First-principles data

We ran r²SCAN, for one domain at 0 K on ScAlN2 [#26] and found that its magnitude of d33 along [001] is 70.7 pC/N.